Relaxed structures from a DFT study of these cases:
- MoCl5 adsorbed on a full inhibitor layer of (dimethylamino)dimethyl(3,3,3-trifluoropropyl)silane (bound by SiMe2(C2H4CF3)(NMe2) + H* → SiC5H10F3* + C2H7N; 2.1 per nm²) on amorphous SiO2 with 4.1 OH per nm²
- the reaction O-H* + MoCl5 → O-MoCl4* + HCl at a full inhibitor layer of (dimethylamino)dimethyl(3,3,3-trifluoropropyl)silane (bound by SiMe2(C2H4CF3)(NMe2) + H* → SiC5H10F3* + C2H7N; 2.1 per nm²) on amorphous SiO2 with 4.1 OH per nm²
- the reaction O-[C5H10F3Si]* + MoCl5 → O-MoCl4* + [C5H10F3Si]Cl at a full inhibitor layer of (dimethylamino)dimethyl(3,3,3-trifluoropropyl)silane (bound by SiMe2(C2H4CF3)(NMe2) + H* → SiC5H10F3* + C2H7N; 2.1 per nm²) on amorphous SiO2 with 4.1 OH per nm²
- MoCl5 adsorbed on a full inhibitor layer of (dimethylamino)dimethyl(3,3,3-trifluoropropyl)silane (bound by SiMe2(C2H4CF3)(NMe2) + H* → SiC5H10F3* + C2H7N; 2.1 per nm²), less one molecule per cell, on amorphous SiO2 with 4.1 OH per nm²
- the reaction O-H* + MoCl5 → O-MoCl4* + HCl at a full inhibitor layer of (dimethylamino)dimethyl(3,3,3-trifluoropropyl)silane (bound by SiMe2(C2H4CF3)(NMe2) + H* → SiC5H10F3* + C2H7N; 2.1 per nm²), less one molecule per cell, on amorphous SiO2 with 4.1 OH per nm²
- the reaction O-[C5H10F3Si]* + MoCl5 → O-MoCl4* + [C5H10F3Si]Cl at a full inhibitor layer of (dimethylamino)dimethyl(3,3,3-trifluoropropyl)silane (bound by SiMe2(C2H4CF3)(NMe2) + H* → SiC5H10F3* + C2H7N; 2.1 per nm²), less one molecule per cell, on amorphous SiO2 with 4.1 OH per nm²

They can include metastable forms and reference structures, such as a clean host or a free molecule. Learned potentials proposed many of the starting structures, and made any amorphous part.

A slab (C15Cl5F9H39MoO60Si32, net moment 1 μB), relaxed in r2SCAN+rVV10 with the first 34 atoms held:
161
Lattice="12.0481 0 0 -0.1842 12.0409 0 0 0 30" pbc="T T F"
H 6.495 8.504 6
H 1.397 2.37 6.221
H 5.891 4.253 6.189
H 11.44 11.547 6.236
O 0.269 11.591 6.618
O 0.771 2.226 6.933
O 8.161 3.645 7.092
H 10.633 4.226 7.212
Si 6.606 3.958 7.436
Si 6.571 8.685 7.449
Si 0.771 0.764 7.654
O 7.192 10.182 7.744
H 2.94 4.14 7.884
Si 9.444 3.98 8.027
O 5.941 2.668 8.148
O 7.549 7.546 8.092
O 5.076 8.57 8.086
O 2.237 0.405 8.21
O 6.488 5.182 8.481
O 9.145 0.083 8.704
O 11.695 0.874 8.784
O 9.067 5.368 8.81
O 3.884 10.753 8.875
O 9.703 2.679 8.951
Si 7.654 6.183 8.968
Si 7.948 10.878 9.001
Si 3.326 0.06 9.346
Si 10.2 1.178 9.301
Si 4.285 9.267 9.312
O 8.806 9.659 9.647
O 2.968 8.441 9.835
O 6.863 11.426 10.101
O 5.329 9.28 10.562
O 2.308 11.819 10.685
Si 3.009 4.298 9.333
O 2.997 5.891 9.495
O 4.479 1.161 9.663
Si 5.373 2.515 9.681
O 4.376 3.74 9.992
O 1.778 3.604 10.132
O 7.331 6.437 10.536
Si 2.823 7.032 10.594
O 10.335 1.084 10.905
O 6.527 2.624 10.85
Si 9.186 9.467 11.208
O 1.371 6.815 11.298
O 10.675 10.012 11.388
O 11.716 3.249 11.577
O 4.102 7.044 11.609
Si 1.282 3.325 11.65
Si 7.096 11.489 11.703
O 9.061 3.146 11.846
O 9.003 7.965 11.753
Si 4.952 8.41 11.912
Si 10.466 2.308 11.97
Si 7.658 7.077 11.981
Si 1.996 0.331 12.112
O 7.969 0.846 12.058
Si 7.617 2.419 12.05
O 8.158 10.344 12.105
O 1.972 1.956 12.194
O 0.296 11.879 12.273
O 6.395 7.977 12.5
O 1.662 4.592 12.618
Si 11.472 10.592 12.659
O 5.841 11.355 12.71
Si 1.117 6.121 12.754
O 3.954 9.325 12.79
O 0.42 9.374 13.033
O 7.951 5.994 13.134
O 2.718 11.683 13.26
O 10.785 1.736 13.445
O 11.668 6.119 13.404
O 7.18 2.704 13.598
O 1.909 7.157 13.746
O 10.412 11.116 13.784
Si 3.352 10.336 13.903
H 7.841 10.131 14.141
F 3.852 3.108 14.186
Si 1.153 8.538 14.207
Si 5.943 11.27 14.364
Si 10.413 0.551 14.496
Si 8.384 5.974 14.702
H 5.382 8.35 14.681
O 8.86 0.876 14.848
O 2.261 9.533 14.797
O 7.131 10.263 14.782
Si 7.488 1.731 14.887
Si 11.247 6.663 14.913
O 9.659 6.953 14.913
O 4.526 10.756 14.904
O 6.276 0.7 14.994
H 4.38 6.926 14.995
H 1.56 3.714 15.052
O 8.971 4.475 15.056
O -0.041 8.081 15.19
H 2.594 5.115 15.299
H 8.234 3.94 15.427
C 3.571 3.284 15.494
C 4.89 7.776 15.458
C 2.339 4.126 15.696
O 7.162 6.243 15.677
O 11.381 0.541 15.773
H 4.152 8.406 15.949
F 3.456 2.057 16.041
F 4.668 3.854 16.042
H 9.851 3.909 16.124
O 11.702 5.641 16.065
O 7.479 2.696 16.219
H 2.125 0.121 16.342
H 10.736 9.606 16.382
Si 6.156 7.162 16.642
H 2.313 7.376 16.642
H 1.64 10.469 16.649
H 7.769 9.01 16.673
Cl 10.286 3.004 17.073
C 1.852 4.199 17.145
C 1.485 11.467 17.053
Si 11.681 11.779 17.159
C 10.707 10.202 17.294
H 1.381 3.251 17.421
Si 0.668 5.636 17.407
C 7.214 8.464 17.435
C 1.635 7.227 17.484
H 0.97 8.091 17.534
H 9.664 10.43 17.525
F 4.377 11.863 17.495
H 4.16 6.142 17.587
H 2.694 4.344 17.831
Cl 7.932 0.317 17.92
C 5.189 6.196 17.95
F 3.753 9.827 17.911
H 5.529 5.167 18.045
H 6.612 9.193 17.983
Mo 7.823 2.636 18.103
H 7.931 8.024 18.132
H 11.095 9.583 18.109
C 3.642 11.117 18.331
Cl 8.05 4.923 18.375
H 2.238 7.219 18.394
C 2.205 11.56 18.4
C 11.574 0.711 18.712
H 2.396 0.539 18.792
H 0.037 1.674 18.759
Cl 5.697 2.56 18.78
H 10.514 0.867 18.895
C 11.738 5.51 18.977
H 10.985 6.302 19.016
H 11.224 4.561 19.115
H 1.735 10.926 19.157
C 5.199 6.883 19.317
H 4.723 7.866 19.275
H 11.944 0.107 19.546
F 4.237 11.172 19.541
H 6.216 7.033 19.686
H 0.367 5.66 19.822
F 3.224 5.75 20.023
Cl 8.903 2.423 20.096
C 4.487 6.101 20.387
F 5.123 4.957 20.696
F 4.371 6.808 21.528

A slab (C15Cl4F9H38MoO60Si32, net moment 1 μB), relaxed in r2SCAN+rVV10 with the first 34 atoms held:
159
Lattice="12.0481 0 0 -0.1842 12.0409 0 0 0 30" pbc="T T F"
H 6.495 8.504 6
H 1.397 2.37 6.221
H 5.891 4.253 6.189
H 11.44 11.547 6.235
O 0.269 11.591 6.618
O 0.771 2.226 6.933
O 8.161 3.645 7.092
H 10.633 4.226 7.212
Si 6.606 3.958 7.436
Si 6.571 8.685 7.449
Si 0.771 0.764 7.654
O 7.192 10.182 7.744
H 2.94 4.14 7.884
Si 9.444 3.98 8.027
O 5.941 2.668 8.148
O 7.549 7.546 8.092
O 5.076 8.57 8.086
O 2.237 0.405 8.21
O 6.488 5.182 8.481
O 9.145 0.083 8.704
O 11.695 0.874 8.784
O 9.067 5.368 8.81
O 3.884 10.753 8.875
O 9.703 2.679 8.951
Si 7.654 6.183 8.968
Si 7.948 10.878 9.001
Si 3.326 0.06 9.346
Si 10.2 1.178 9.301
Si 4.285 9.267 9.312
O 8.806 9.659 9.647
O 2.968 8.441 9.835
O 6.863 11.426 10.101
O 5.329 9.28 10.562
O 2.308 11.819 10.685
Si 3.001 4.293 9.327
O 2.961 5.885 9.496
O 4.47 1.167 9.66
Si 5.36 2.521 9.67
O 4.373 3.752 9.984
O 1.783 3.56 10.108
O 7.332 6.44 10.532
Si 2.821 7.033 10.59
O 6.52 2.635 10.815
O 10.324 1.094 10.904
Si 9.17 9.473 11.221
O 1.369 6.846 11.302
O 11.709 3.278 11.529
O 10.648 10.024 11.469
Si 1.276 3.315 11.627
O 4.108 7.035 11.594
Si 7.081 11.503 11.701
O 9.034 3.168 11.797
O 8.993 7.969 11.764
Si 10.447 2.355 11.929
Si 4.964 8.394 11.914
Si 7.59 2.45 12.025
Si 7.67 7.047 11.987
Si 1.988 0.311 12.118
O 7.927 0.87 12.072
O 8.144 10.36 12.111
O 1.944 1.941 12.202
O 0.289 11.862 12.29
O 6.398 7.936 12.512
O 1.678 4.598 12.568
Si 1.133 6.125 12.743
Si 11.434 10.621 12.741
O 5.813 11.329 12.684
O 3.975 9.274 12.842
O 7.994 5.922 13.087
O 0.343 9.394 13.182
O 2.702 11.632 13.261
O 10.781 1.803 13.402
O 11.696 6.088 13.406
O 7.099 2.799 13.535
O 1.91 7.164 13.748
F 3.971 3.215 13.894
Si 3.354 10.302 13.932
O 10.405 11.216 13.869
H 7.849 10.212 14.179
Si 1.137 8.514 14.282
Si 5.923 11.315 14.338
Si 10.344 0.688 14.484
Si 8.509 5.708 14.615
O 9.2 4.234 14.702
O 8.793 1.012 14.802
Si 7.409 1.859 14.841
H 5.559 8.269 14.815
O 7.131 10.35 14.808
O 6.22 0.775 14.878
H 1.649 3.597 14.876
Si 11.281 6.558 14.937
O 9.69 6.797 14.948
O 2.274 9.502 14.855
O 4.53 10.76 14.916
H 2.589 5.065 15.103
C 3.708 3.315 15.209
H 4.544 6.88 15.226
O -0.019 7.978 15.278
C 2.429 4.053 15.486
H 9.535 4.024 15.583
C 5.149 7.692 15.641
F 3.697 2.062 15.709
O 7.328 5.907 15.673
O 11.229 0.841 15.813
F 4.773 3.946 15.763
O 11.768 5.498 16.055
H 4.507 8.355 16.22
O 7.326 2.673 16.251
H 8.287 8.748 16.411
H 1.561 11.002 16.431
H 10.927 9.837 16.506
H 2.033 0.683 16.551
Si 6.545 7.003 16.636
H 2.455 7.206 16.578
C 2.018 4.062 16.957
C 1.38 11.878 17.059
Si 11.761 0.088 17.194
H 1.615 3.086 17.238
C 7.751 8.283 17.238
Si 0.815 5.457 17.32
C 1.8 7.032 17.434
C 10.754 10.473 17.377
H 9.676 10.562 17.518
H 2.889 4.24 17.6
H 1.168 7.912 17.559
F 4.233 11.934 17.563
Cl 7.722 0.188 17.742
H 5.069 5.417 17.758
H 7.231 9.08 17.778
F 3.494 9.908 17.787
H 8.488 7.839 17.915
Mo 7.336 2.365 18.131
Cl 8.939 3.998 18.112
C 5.849 6.094 18.117
H 2.435 6.949 18.319
H 11.15 9.946 18.251
C 3.45 11.15 18.324
C 2.04 11.666 18.424
H 11.92 2.153 18.548
C 11.413 1.191 18.647
Cl 5.232 2.742 18.612
H 6.631 5.477 18.565
H 10.35 1.385 18.781
H 4.518 7.697 18.786
C -0.054 5.217 18.939
H 2.268 0.556 18.994
H 11.453 4.275 19.02
H 1.5 10.939 19.038
H 11.282 6.026 19.123
C 5.278 7.021 19.187
F 4.039 11.064 19.537
H 11.766 0.727 19.572
H 6.055 7.644 19.636
H 0.689 5.246 19.74
F 3.623 5.462 19.883
Cl 8.011 1.982 20.308
C 4.64 6.258 20.315
F 5.513 5.447 20.942
F 4.114 7.076 21.246

A slab (C15Cl5F9H39MoO60Si32, net moment 1 μB), relaxed in r2SCAN+rVV10 with the first 34 atoms held:
161
Lattice="12.0481 0 0 -0.1842 12.0409 0 0 0 30" pbc="T T F"
H 6.495 8.504 6
H 1.397 2.37 6.221
H 5.891 4.253 6.189
H 11.44 11.547 6.235
O 0.269 11.591 6.618
O 0.771 2.226 6.933
O 8.161 3.645 7.092
H 10.633 4.226 7.212
Si 6.606 3.958 7.436
Si 6.571 8.685 7.449
Si 0.771 0.764 7.654
O 7.192 10.182 7.744
H 2.94 4.14 7.884
Si 9.444 3.98 8.027
O 5.941 2.668 8.148
O 7.549 7.546 8.092
O 5.076 8.57 8.086
O 2.237 0.405 8.21
O 6.488 5.182 8.481
O 9.145 0.083 8.704
O 11.695 0.874 8.784
O 9.067 5.368 8.81
O 3.884 10.753 8.875
O 9.703 2.679 8.951
Si 7.654 6.183 8.968
Si 7.948 10.878 9.001
Si 3.326 0.06 9.346
Si 10.2 1.178 9.301
Si 4.285 9.267 9.312
O 8.806 9.659 9.647
O 2.968 8.441 9.835
O 6.863 11.426 10.101
O 5.329 9.28 10.562
O 2.308 11.819 10.685
Si 3.008 4.301 9.338
O 2.966 5.893 9.51
O 4.474 1.168 9.667
Si 5.369 2.522 9.666
O 4.384 3.753 9.989
O 1.802 3.582 10.155
O 7.328 6.457 10.523
Si 2.828 7.036 10.615
O 6.578 2.659 10.76
O 10.376 1.091 10.905
Si 9.205 9.497 11.214
O 1.408 6.795 11.386
O 10.693 10.026 11.467
O 11.776 3.255 11.63
O 4.13 7.051 11.597
Si 1.347 3.312 11.688
O 9.034 7.985 11.722
Si 7.1 11.508 11.7
O 9.116 3.16 11.866
Si 4.987 8.405 11.926
O 7.982 0.877 11.991
Si 10.521 2.302 11.974
Si 7.636 2.446 11.975
Si 7.699 7.095 11.955
Si 2.018 0.287 12.135
O 8.163 10.366 12.103
O 2.008 1.918 12.211
O 0.336 11.814 12.376
O 6.431 7.965 12.507
O 1.788 4.566 12.653
O 5.842 11.391 12.703
Si 11.431 10.589 12.79
Si 1.244 6.098 12.863
O 4.035 9.265 12.903
O 8.052 5.979 13.045
O 2.783 11.615 13.227
O 0.261 9.332 13.318
O 7.097 2.815 13.45
O 10.795 1.76 13.467
H 5.716 5.445 13.479
O 11.858 5.97 13.637
H 9.375 3.955 13.762
O 2 7.216 13.79
O 10.336 11.196 13.833
Si 3.393 10.308 13.965
H 4.092 5.635 14.104
C 5.079 5.237 14.339
H 7.896 10.315 14.29
H 5.017 4.151 14.419
Si 1.178 8.513 14.379
Si 5.926 11.39 14.363
Si 10.257 0.635 14.517
O 9.294 4.346 14.641
Si 8.594 5.82 14.572
O 8.694 0.998 14.704
H 1.101 1.812 14.845
Si 7.367 1.926 14.813
O 7.113 10.416 14.841
O 6.151 0.868 14.883
H 2.861 1.629 14.886
O 9.761 6.925 14.873
O 2.284 9.564 14.892
H 5.509 8.329 14.975
O 4.543 10.814 14.954
Si 11.315 6.567 15.079
H 1.547 4.532 15.305
C 1.948 1.56 15.485
H 3.29 4.395 15.471
O 0.138 7.896 15.457
O 7.453 6.012 15.656
H 1.837 0.531 15.821
O 10.994 0.658 15.93
Si 5.805 6.063 15.852
C 5.284 7.837 15.92
C 2.359 4.429 16.027
O 7.264 2.826 16.13
H 4.21 7.924 16.109
H 10.013 9.614 16.28
H 7.995 3.417 16.361
O 11.474 5.561 16.359
H 8.578 10.621 16.554
H 2.357 5.291 16.691
H 5.811 8.396 16.696
H 4.138 0.715 16.809
Si 2.107 2.803 16.847
H 0.741 10.992 16.867
H 5.142 2.146 16.997
C 9.545 10.326 16.965
Si 10.577 11.816 17.354
C 4.473 1.467 17.527
H 5.91 4.261 17.521
C 5.449 5.252 17.498
H 4.371 5.11 17.607
Cl 0.226 2.988 17.815
C 0.289 11.322 17.81
F 6.331 0.068 17.902
H 9.334 9.809 17.902
Cl 9.19 4.392 17.987
H 1.023 0.178 18.108
H 9.238 1.574 18.05
C 3.296 2.213 18.162
Mo 11.25 5.484 18.221
C 5.321 0.724 18.524
H 0.131 9.259 18.499
C 9.837 0.827 18.575
H 7.026 6.296 18.594
Cl 1.259 6.534 18.557
Cl 10.16 7.408 18.564
C 5.956 6.089 18.674
H 5.432 7.045 18.739
H 2.741 1.537 18.822
H 3.644 3.038 18.79
C 0.542 10.214 18.832
H 1.614 10.066 18.988
H 9.152 0.203 19.15
F 4.421 11.83 19.189
H 10.48 1.351 19.282
F 5.874 1.529 19.44
C 5.745 5.395 19.993
F 6.432 4.241 20.076
F 10.638 10.481 20.141
F 4.441 5.086 20.192
C -0.054 10.493 20.181
Cl 11.356 4.702 20.343
F 0.304 11.706 20.655
F 6.128 6.164 21.026
F 0.317 9.582 21.092

A slab (C10Cl4F6H29MoO60Si31, net moment 1 μB), relaxed in r2SCAN+rVV10 with the first 34 atoms held:
141
Lattice="12.0481 0 0 -0.1842 12.0409 0 0 0 30" pbc="T T F"
H 6.495 8.504 6
H 1.397 2.37 6.221
H 5.891 4.253 6.189
H 11.44 11.547 6.235
O 0.269 11.591 6.618
O 0.771 2.226 6.933
O 8.161 3.645 7.092
H 10.633 4.226 7.212
Si 6.606 3.958 7.436
Si 6.571 8.685 7.449
Si 0.771 0.764 7.654
O 7.192 10.182 7.744
H 2.94 4.14 7.884
Si 9.444 3.98 8.027
O 5.941 2.668 8.148
O 7.549 7.546 8.092
O 5.076 8.57 8.086
O 2.237 0.405 8.21
O 6.488 5.182 8.481
O 9.145 0.083 8.704
O 11.695 0.874 8.784
O 9.067 5.368 8.81
O 3.884 10.753 8.875
O 9.703 2.679 8.951
Si 7.654 6.183 8.968
Si 7.948 10.878 9.001
Si 3.326 0.06 9.346
Si 10.2 1.178 9.301
Si 4.285 9.267 9.312
O 8.806 9.659 9.647
O 2.968 8.441 9.835
O 6.863 11.426 10.101
O 5.329 9.28 10.562
O 2.308 11.819 10.685
Si 3.02 4.298 9.333
O 3.024 5.894 9.473
O 4.476 1.163 9.664
Si 5.372 2.514 9.669
O 4.387 3.743 9.992
O 1.807 3.609 10.161
O 7.304 6.469 10.515
Si 2.854 7.025 10.581
O 6.562 2.643 10.785
O 10.344 1.079 10.902
Si 9.185 9.476 11.218
O 1.411 6.793 11.291
O 10.672 10.009 11.46
O 11.747 3.24 11.567
O 4.128 7.043 11.597
Si 1.315 3.312 11.679
O 9.002 7.966 11.745
Si 7.092 11.492 11.708
O 9.083 3.154 11.873
Si 4.967 8.411 11.925
O 7.971 0.861 12.008
Si 10.495 2.303 11.952
Si 7.61 2.425 12.006
Si 7.653 7.086 11.961
Si 2.005 0.299 12.131
O 8.155 10.352 12.107
O 1.996 1.932 12.217
O 0.301 11.859 12.304
O 6.403 7.974 12.521
O 1.686 4.577 12.657
Si 11.437 10.616 12.745
O 5.851 11.366 12.734
Si 1.165 6.118 12.75
O 3.987 9.274 12.871
O 7.94 5.932 13.032
O 0.335 9.392 13.223
O 11.677 6.132 13.316
O 2.715 11.615 13.268
O 10.784 1.783 13.443
O 7.089 2.767 13.496
H 9.317 3.887 13.708
O 1.91 7.168 13.754
O 10.375 11.205 13.832
H 4.827 5.304 13.88
Si 3.364 10.296 13.966
Si 1.148 8.509 14.312
H 7.937 10.333 14.409
Si 5.932 11.343 14.398
Si 10.295 0.653 14.505
Si 8.479 5.719 14.549
O 9.271 4.293 14.583
O 8.724 0.956 14.722
Si 11.207 6.607 14.808
Si 7.387 1.875 14.86
H 4.895 3.885 14.935
C 4.682 4.955 14.907
O 9.628 6.851 14.874
O 2.279 9.497 14.887
O 7.109 10.363 14.898
O 4.535 10.762 14.948
O 6.182 0.808 14.955
H 5.481 8.13 15.091
H 3.628 5.097 15.159
O -0.021 7.93 15.287
O 7.342 5.798 15.645
O 11.092 0.741 15.88
O 11.664 5.433 15.884
Si 5.737 5.907 16.105
C 5.306 7.711 16.083
H 10.418 9.658 16.107
O 7.342 2.763 16.192
H 8.058 3.39 16.336
H 4.256 7.871 16.34
H 1.181 11.469 16.257
H 5.919 8.289 16.779
H 9.015 10.484 16.793
C 10.069 10.244 16.958
Si 11.055 11.8 17.239
C 0.86 11.471 17.304
Cl 1.979 6.366 17.453
H 0.9 9.294 17.523
Mo -0.042 5.221 17.652
H 1.544 0.293 17.756
H 5.897 4.131 17.766
C 5.673 5.199 17.827
H 10.12 9.607 17.844
H 2.455 10.071 17.779
C 1.38 10.182 17.943
Cl 9.987 4.112 17.961
H 4.651 5.287 18.21
Cl 1.089 3.427 18.379
H 7.671 5.871 18.387
H 9.52 0.963 18.508
C 10.559 0.679 18.692
C 6.651 5.885 18.781
H 11.118 1.59 18.902
H 6.38 6.928 18.959
Cl 11.358 6.733 19.164
C 1.167 10.114 19.428
H 10.584 0.053 19.585
F -0.152 10.052 19.746
F 7.097 3.93 20.04
F 1.747 9.027 19.965
C 6.71 5.22 20.129
F 1.663 11.19 20.068
F 5.515 5.23 20.753
F 7.588 5.839 20.944

A slab (C10Cl5F6H30MoO60Si31, net moment 1 μB), relaxed in r2SCAN+rVV10 with the first 34 atoms held:
143
Lattice="12.0481 0 0 -0.1842 12.0409 0 0 0 27.5" pbc="T T F"
H 6.495 8.504 6
H 1.397 2.37 6.221
H 5.891 4.253 6.189
H 11.44 11.547 6.235
O 0.269 11.591 6.618
O 0.771 2.226 6.933
O 8.161 3.645 7.092
H 10.633 4.226 7.212
Si 6.606 3.958 7.436
Si 6.571 8.685 7.449
Si 0.771 0.764 7.654
O 7.192 10.182 7.743
H 2.94 4.14 7.884
Si 9.444 3.98 8.027
O 5.941 2.668 8.148
O 7.549 7.546 8.092
O 5.076 8.57 8.086
O 2.237 0.405 8.21
O 6.488 5.182 8.481
O 9.145 0.083 8.704
O 11.695 0.874 8.784
O 9.067 5.368 8.81
O 3.884 10.753 8.875
O 9.703 2.679 8.951
Si 7.654 6.183 8.968
Si 7.948 10.878 9
Si 3.326 0.06 9.347
Si 10.2 1.178 9.301
Si 4.285 9.267 9.312
O 8.806 9.659 9.647
O 2.968 8.441 9.835
O 6.863 11.426 10.101
O 5.329 9.28 10.562
O 2.308 11.819 10.685
Si 3.015 4.297 9.329
O 3.011 5.893 9.465
O 4.469 1.165 9.657
Si 5.362 2.515 9.665
O 4.384 3.749 9.988
O 1.805 3.598 10.152
O 7.316 6.452 10.522
Si 2.85 7.024 10.573
O 6.528 2.619 10.796
O 10.346 1.096 10.901
Si 9.179 9.476 11.222
O 1.404 6.801 11.277
O 11.72 3.287 11.53
O 10.656 10.019 11.499
O 4.131 7.038 11.579
Si 1.287 3.313 11.662
O 9.006 7.965 11.748
Si 7.089 11.501 11.706
O 9.033 3.174 11.761
Si 10.448 2.368 11.91
Si 4.977 8.397 11.921
O 7.965 0.863 12.037
Si 7.602 2.434 11.999
Si 7.677 7.06 11.968
Si 1.998 0.287 12.133
O 8.137 10.345 12.11
O 1.943 1.923 12.213
O 0.309 11.819 12.334
O 6.411 7.937 12.52
O 1.664 4.58 12.642
Si 1.142 6.126 12.731
O 5.838 11.363 12.722
Si 11.411 10.616 12.796
O 4.01 9.246 12.893
O 7.996 5.911 13.042
H 5.254 5.446 13.249
O 2.728 11.581 13.241
O 11.666 6.163 13.305
O 0.232 9.363 13.338
O 10.759 1.835 13.393
O 7.075 2.773 13.493
O 1.907 7.167 13.738
O 10.359 11.259 13.866
Si 3.361 10.277 13.969
H 4.887 4.009 14.202
C 4.833 5.098 14.192
H 3.779 5.385 14.195
H 7.883 10.257 14.257
Si 1.125 8.477 14.357
Si 5.929 11.335 14.379
Si 10.287 0.731 14.47
Si 8.546 5.617 14.536
O 9.263 4.154 14.582
O 8.732 0.998 14.782
F 3.539 1.939 14.817
Si 7.376 1.897 14.859
Si 11.272 6.49 14.872
O 9.673 6.733 14.94
O 2.273 9.477 14.888
O 7.133 10.358 14.854
O 4.539 10.751 14.948
O 6.215 0.78 14.967
H 10.144 4.106 14.975
H 1.167 2.983 15.104
H 5.855 8.24 15.158
O 0.047 7.811 15.385
O 7.324 5.604 15.585
O 11.68 5.197 15.749
Si 5.663 5.825 15.684
O 11.185 0.982 15.789
H 2.459 3.985 15.752
H 4.245 7.826 15.76
F 2.118 0.743 15.938
C 2.775 1.922 15.931
C 5.314 7.633 15.884
C 1.842 3.105 15.955
H 7.553 3.707 16.135
O 7.266 2.788 16.192
H 10.807 0.676 16.624
Cl 9.956 9.9 16.786
H 5.066 3.816 16.95
H 5.603 7.991 16.876
F 3.616 1.898 16.984
C 5.047 4.883 17.177
C 1.066 3.24 17.262
Si -0.048 4.748 17.335
H 3.99 5.16 17.286
H 0.465 2.34 17.413
H 9.857 3.537 17.568
H 1.73 6.439 17.658
Cl 6.29 10.794 17.98
H 1.766 3.299 18.103
C 10.358 4.347 18.108
H 9.7 5.22 18.103
C 0.804 6.17 18.174
H 0.173 7.06 18.202
Cl 9.251 0.461 18.379
Cl 8.002 7.994 18.353
Mo 8.395 10.268 18.354
H 6.803 4.793 18.458
C 5.764 5.13 18.498
H 5.773 6.187 18.775
H 10.473 4.022 19.145
H 1.067 5.905 19.201
F 5.088 3.063 19.444
C 5.113 4.394 19.638
F 3.826 4.784 19.818
Cl 9.069 10.109 20.476
F 5.75 4.613 20.806

A slab (C10Cl5F6H30MoO60Si31, net moment 1 μB), relaxed in r2SCAN+rVV10 with the first 34 atoms held:
143
Lattice="12.0481 0 0 -0.1842 12.0409 0 0 0 27.5" pbc="T T F"
H 6.495 8.504 6
H 1.397 2.37 6.221
H 5.891 4.253 6.189
H 11.44 11.547 6.235
O 0.269 11.591 6.618
O 0.771 2.226 6.933
O 8.161 3.645 7.092
H 10.633 4.226 7.212
Si 6.606 3.958 7.436
Si 6.571 8.685 7.449
Si 0.771 0.764 7.654
O 7.192 10.182 7.743
H 2.94 4.14 7.884
Si 9.444 3.98 8.027
O 5.941 2.668 8.148
O 7.549 7.546 8.092
O 5.076 8.57 8.086
O 2.237 0.405 8.21
O 6.488 5.182 8.481
O 9.145 0.083 8.704
O 11.695 0.874 8.784
O 9.067 5.368 8.81
O 3.884 10.753 8.875
O 9.703 2.679 8.951
Si 7.654 6.183 8.968
Si 7.948 10.878 9
Si 3.326 0.06 9.347
Si 10.2 1.178 9.301
Si 4.285 9.267 9.312
O 8.806 9.659 9.647
O 2.968 8.441 9.835
O 6.863 11.426 10.101
O 5.329 9.28 10.562
O 2.308 11.819 10.685
Si 3.012 4.305 9.328
O 3.024 5.9 9.466
O 4.47 1.163 9.658
Si 5.359 2.514 9.662
O 4.373 3.741 9.99
O 1.787 3.629 10.148
O 7.314 6.455 10.521
Si 2.855 7.026 10.579
O 6.534 2.624 10.783
O 10.359 1.106 10.906
Si 9.183 9.472 11.218
O 1.409 6.798 11.283
O 10.67 10.013 11.467
O 11.724 3.295 11.565
O 4.129 7.038 11.594
Si 1.293 3.331 11.662
O 9.007 7.96 11.746
Si 7.098 11.492 11.712
O 9.039 3.172 11.769
Si 10.454 2.372 11.925
Si 4.974 8.404 11.92
O 7.967 0.865 12.03
Si 7.602 2.435 11.986
Si 7.665 7.071 11.967
Si 2.006 0.306 12.126
O 8.163 10.355 12.105
O 1.96 1.94 12.188
O 0.313 11.845 12.33
O 6.41 7.961 12.513
O 1.684 4.587 12.653
Si 1.157 6.135 12.745
O 5.864 11.351 12.749
Si 11.433 10.612 12.752
O 3.993 9.272 12.86
O 7.948 5.921 13.052
O 2.736 11.621 13.248
O 11.689 6.161 13.333
O 0.283 9.375 13.271
O 10.76 1.825 13.421
O 7.068 2.778 13.475
O 1.924 7.178 13.745
O 10.375 11.246 13.831
Si 3.365 10.297 13.949
Si 1.144 8.504 14.331
Si 10.249 0.688 14.436
Si 5.935 11.321 14.41
O 9.337 4.228 14.502
Si 8.573 5.666 14.519
F 3.641 2.377 14.616
O 8.715 0.977 14.772
Si 7.359 1.905 14.837
H 4.583 6.505 14.777
H 7.987 10.412 14.761
Si 11.257 6.569 14.872
O 9.662 6.832 14.874
H 5.52 8.002 14.948
O 2.283 9.502 14.871
O 7.052 10.29 14.946
O 4.529 10.75 14.945
O 6.212 0.783 14.967
F 1.723 1.48 15.129
H 1.763 4.05 15.117
H 10.09 4.152 15.102
O 0.042 7.888 15.353
C 5.032 7.194 15.496
C 2.747 2.282 15.609
O 7.422 5.611 15.644
H 12.022 0.934 15.789
O 11.061 0.829 15.886
O 11.609 5.343 15.86
C 2.207 3.621 16.019
H 7.407 3.798 15.99
O 7.312 2.843 16.136
H 4.229 7.645 16.086
H 3.063 4.242 16.29
F 3.31 1.6 16.608
Si 6.276 6.376 16.597
Cl 9.782 9.827 16.601
H 5.203 4.194 16.923
H 0.487 2.716 16.955
H 7.453 8.472 17.115
C 1.202 3.517 17.16
Cl 0.693 11.017 17.201
H 2.02 6.695 17.25
Si 0.171 5.055 17.393
C 5.464 5.016 17.598
C 7.123 7.606 17.693
Cl 8.82 0.539 17.908
C 1.203 6.496 17.949
Mo 10.632 11.538 17.917
H 4.522 5.424 17.983
H 0.614 7.411 18.036
H 1.702 3.236 18.091
H 10.164 3.901 18.112
H 7.997 7.185 18.195
H 7.211 3.997 18.419
C 10.76 4.736 18.493
H 10.118 5.62 18.548
H 6.438 7.968 18.464
F 5.223 2.343 18.762
C 6.284 4.462 18.762
H 1.644 6.28 18.926
Cl 11.707 1.227 19.178
C 5.535 3.403 19.527
H 11.066 4.48 19.509
H 6.545 5.244 19.479
Cl 10.469 10.246 19.734
F 4.369 3.878 20.029
F 6.253 2.944 20.571
